Simulation summary

formula & theory & density of states within about 0.4 eV of the Fermi level [states/eV per atom] \\
\hline
anti-CdI2-type dititanium monoxide & GGA-PBE & 0.430 \\